{"compound": "Ag2GaAl6", "space_group": "Immm", "method": "r²SCAN", "DOS(E_F) [per eV per atom]": 0.37}